Within r2SCAN+rVV10, wurtzite AlN with 4.17% B on the cation sublattice (no applied stress, one quasirandom Al46B2N48 supercell, single-domain homogeneous reversal by way of the h-BN-type structure) (remark: not checked against measurements) is found to have a ferroelectric switching energy barrier of 255.6 meV per formula unit and a ΔE between final and initial polarization states, E_final − E_initial, with dopants kept on their original sites of 0.0 meV per formula unit. The reaction C2H3O2* + H2 → AcOH + H* at a full inhibitor layer of acetic acid (bound by AcOH + OH* → C2H3O2* + H2O; 3.9 per nm²) on amorphous Ta2O5 with 4.7 OH per nm² (1.27 nm² cell, gas at 10 Pa) was studied in transition-state theory on rev-vdW-DF2//r2SCAN+rVV10 (remark: r2SCAN+rVV10 missed its lab check on layers' densities and losses; one patch of a glass that a learned potential made; the loss may only thin the layer; the reference surface relaxed to a lower form; the slab has a lower form), where its common logarithm of the net per-site reaction rate in s⁻¹ at 150 °C, competition from other reactions ignored equals -15.7, its common logarithm of the net per-site reaction rate in s⁻¹ at 250 °C, competition from other reactions ignored equals -11.3, its common logarithm of the net per-site reaction rate in s⁻¹ at 350 °C, competition from other reactions ignored equals -8.4 and its common logarithm of the net per-site reaction rate in s⁻¹ at 450 °C, competition from other reactions ignored equals -6.3. the first transition state in the aqueous cleavage of the Si-C bond of SiF3-CH3 (a cluster model of a low-k organosilicate) by water (helped by NH3) (3 further explicit waters, etchant at 1 mol/L, associative path; at this point: Si-O forms and H transfer) was studied in B3LYP-D4/C-PCM, where its d(Si–C) for the bond to the leaving group equals 1.819 Å, its modulus of the imaginary frequency ω_i equals 47 1/cm, its length of the forming Si–O bond equals 2.960 Å and its angle of the bond being formed to the leaving-group bond equals 80 deg. Within rev-vdW-DF2//r2SCAN+rVV10, hexafluoroacetylacetone (enol) adsorbed on fluorinated α-Al2O3(0001), with 15.3 bridging F per nm² (intact molecule, surface coverage 0.73 nm^-2) (remark: not checked against measurements) is found to have an adsorption energy, negative when adsorption is favourable of -0.42 eV. Within rev-vdW-DF2, atomic O on the stepped Ru(10-15) surface (1.0 O atoms per nm², energetically preferred site) is found to have a largest host-lattice atomic displacement u_max of 0.09 Å and a deformation energy E_def of the host lattice of 0.15 eV. Within harmonic transition-state theory on rev-vdW-DF2, Al(CH3CH(CH2)CH3)Cl(ad) dissociation to Al(CH3CH(CH2)CH3)(ad) + Cl(ad) over RhAl(110) (Al/Rh termination) (remark: this method missed its lab check on barriers) is found to have a log10 of the forward rate coefficient in s⁻¹ at 200 °C of 11.3, a log10 of the forward rate coefficient in s⁻¹ at 300 °C of 11.5, a log10 of the forward rate coefficient in s⁻¹ at 400 °C of 11.6 and a log10 of the reverse rate coefficient in s⁻¹ per surface site at 300 °C, for unit coverages of the reacting species of 11.5. Within r²SCAN, the 24 Ga atoms in amorphous InGaZnO4 with a low mass density of 5.24 g cm⁻³ (melt-quench model no. 1, without defects) (remark: such values missed their lab check; a learned potential made the glass) is found to have a mean absolute ⁷¹Ga quadrupolar coupling constant C_Q over all sites of 16.2 MHz, a mean absolute ⁷¹Ga C_Q of the 20 GaO4 sites of 16.3 MHz and a mean absolute ⁷¹Ga C_Q of the 4 GaO5 sites of 15.5 MHz. the S + I system (two neutral atoms in free space) (collision treated classically, repulsive wall only, lowest state found, as a function of relative translational energy) was studied in scalar-relativistic r2SCAN (remark: not checked against measurements), where its momentum-transfer cross section at 100 eV equals 4.60 Å², its momentum-transfer cross section at 300 eV equals 2.71 Å², its momentum-transfer cross section at 1000 eV equals 1.36 Å² and its momentum-transfer cross section at 3000 eV equals 0.650 Å². GaN:Dy (33.3 cat%), layered hexagonal structure with the layers fixed flat (zero stress, one Ga32Dy16N48 special quasirandom structure (SQS)) was studied in r²SCAN (remark: not checked against measurements), where its a equals 3.541 Å and its lattice parameter c equals 4.871 Å. Within r²SCAN, an O vacancy near the interface of HfO2/SiO2 on Si(001) (2.2 Å into the amorphous SiO2 from interface 1, the upper (001) face of Si against SiO2, at a site bonded to 2 Si) (remark: one site in one model; not converged with the cell's size; the same calculation in HSE06 missed its lab check) is found to have an effective electron correlation energy, U_eff, of the defect in charge state +1 of 0.11 eV. Within HSE06, a nearest-neighbor F_O–N_i pair in baddeleyite-type HfO2 (charge +1, spin 1/2, on the O site with 3 Hf at a mean 2.08 Å, about C1 symmetry, nucleus: O with 1 N at 1.39 Å and 3 Hf at 2.16 to 2.31 Å, 1.39 Å from the atom with the most spin) (remark: this charge is never the stable one) is found to have a ¹⁷O hyperfine coupling (A_xx + A_yy + A_zz)/3 of -19.7 MHz, a ¹⁷O anisotropic hfi parameter (A∥ − a)/2 of -33.5 MHz, a ¹⁷O quadrupole coupling constant of -9.74 MHz, an asymmetry of the EFG tensor of 0.24, a Voronoi spin population of the atom of 0.174 electrons and a PAW-sphere s spin population of the atom of 0.003 electrons. Within LAK on r2SCAN geometries, an O atom (bonded to 4 Zn; 3.01 Å from the defect) at an O vacancy (charge +2; the missing O was bonded to 4 Zn; nearest metals Zn at 2.1 Å, Zn at 2.4 Å, Zn at 2.5 Å, Zn at 2.9 Å and Ga at 3.0 Å) in a-Ga-Zn-O (cation ratio Ga:Zn = 1:2) (remark: such values missed their lab check; a learned potential made the glass; includes a lasting rearrangement of the glass) is found to have an oxygen-17 quadrupolar coupling C_Q of 2.83 MHz.